Calculated properties

## Hg₃Li in #194, (0001) face, film thickness 12.0 Å
r2SCAN results
vacuum work function: 3.81 eV

## NiAs-type PtSn, (101̄0) face, film thickness 14.3 Å
PBEsol results
vacuum work function: 4.37 eV

## W₄Mo₃ in #139, (101) face, film thickness 9.3 Å
r2SCAN results
vacuum work function: 3.92 eV

## LaGa2 in Imma, (001) surface, 4.2 Å film
PBEsol results
vacuum work function: 2.98 eV

## PdSeS in #29, (100) face, film thickness 11.7 Å
PBEsol results
vacuum work function: 4.65 eV

## NaAlSi, (100)-cut slab, thickness ~8 Å, Tl replacing the outermost Al atoms
rev-vdW-DF2 results
vacuum work function: 3.87 eV

## SnGeSb₂Te₅ in #8, (010) face, film thickness 9.3 Å
LDA results
vacuum work function: 4.92 eV

## HfZrSi₂, (001)-cut slab, ~12 Å thick, indexed on the ordered crystal's axes, outermost Zr replaced by Ti
PBE results
vacuum work function: 3.48 eV

## Sr₂CuO₃ in #71, (010) face, film thickness 4.0 Å
PBEsol results
vacuum work function: 3.11 eV

## L11 NiCu in #166, (101̄0) face, film thickness 5.7 Å
LDA results
vacuum work function: 5.13 eV

## PtSeTe in P3m1, sheet, 3 layers
r2SCAN results
remark: doubtful
vacuum work function: 5.42 eV

## Zr₂CS MAX phase, (112̄0) face, film thickness 8.5 Å
PBEsol results
vacuum work function: 3.24 eV